Computed values

wurtzite AlN (P6₃mc, No. 186), Hf_Al, charge 0, spin 1/2, about Cs symmetry, nucleus: Al with 4 N at 1.90 to 1.92 Å, 2.98 Å from the atom with the most spin, mean of 2 alike by r2SCAN on HSE06 geometries (remark: the isotropic part lacks core polarization) -> ²⁷Al Fermi contact coupling A_iso 9.43 MHz, axial part b of the aluminum-27 hyperfine interaction (A∥ = A_iso + 2b) 7.86 MHz
α-Al₂O₃ (R3̄c, No. 167), Ca_Al–Ge_Al center, charge +2, spin 1, about C1 symmetry, nucleus: Al with 6 O at 1.80 to 2.19 Å, 2.19 Å from the atom with the most spin by DD-PBE0 on HSE06 geometries (remark: the isotropic part lacks core polarization) -> ²⁷Al Fermi contact coupling A_iso -12.8 MHz, axial part b of the aluminum-27 hyperfine interaction (A∥ = A_iso + 2b) 0.30 MHz